Simulation summary

| Compound | Space group | Method | Result |
|---|---|---|---|
| Hf₃IrAl₃Ge₂ | #189 | DFT-r2SCAN | mean Hf Bader volume 15.0 Å^3; mean Ir Bader volume 33.3 Å^3; mean Al Bader volume 7.6 Å^3; mean Ge Bader volume 26.1 Å^3 |
| TlF₃ | #62 | DFT-r2SCAN | ⟨q_Bader⟩(Tl) 2.01 e; ⟨q_Bader⟩(F) -0.67 e |